Simulation summary

Q: What does r2SCAN give for Pb2TiHfO6 in P4/mmm (remark: doubtful)?
A: The average volume per atom is 13 A^3/atom.

Q: What does PET-OMAD-S (machine-learned potential) give for Zn3GaN in Pm-3m, #221?
A: The G_Hill is 11.49 GPa, the Hill-averaged Young's modulus is 33.17 GPa, the elastic tensor component C11 is 109.3 GPa, the elastic tensor component C12 is 92.11 GPa, the elastic tensor component C44 is 13.97 GPa and the Poisson's ratio from the Hill-averaged bulk and shear moduli is 0.444.